DFT results

| Crystal | System | Theory | Remark | Result |
|---|---|---|---|---|
| oxygen interstitial close to the amorphous SiO2/amorphous InGaZnO4 interface | 1.1 Å into the amorphous InGaZnO4 from interface 2, bonded to 3 In at charge +2, bonded to 1 Ga + 2 Zn at charge -2 | HSE06 | one site in one model; the defect moves or rebonds away from this site; this method missed its lab check | isotropic O-17 hyperfine coupling of the atom with the most spin (charge state +2) -44.1 MHz |
| O vacancy with added S near the amorphous HfO2/amorphous In3GaZn2O8 interface | 0.1 Å into the amorphous HfO2 from interface 1 | HSE06 | one site in one model; this method missed its lab check | isotropic O-17 hyperfine coupling of the atom with the most spin (charge state +1) -76.5 MHz |